Computed values

Formula & Space group & Case & Theory & Remark & Slope of the formation energy with tensile biaxial strain in the (001) plane (charge -2, Fermi level at the valence band top) [meV/%] & Slope of the formation energy with tensile strain under uniaxial stress along [100] (charge -2, Fermi level at the valence band top) [meV/%] \\
\hline
HfO$_2$ & Pca2$_1$ & Si-Ta pair (SiHf–TaHf), ground-state configuration in each charge state & HSE06 & the supercell may bias an open shell's anisotropy; not checked against measurements & -173 & -11 \\